Simulation summary

Calculations on an isolated sheet of molybdenum rhenium selenide (MoReSe$_{4}$) with PET-OMAD-S (machine-learned potential) yield a ΔE$_{f}$ of -0.44 eV atom⁻¹.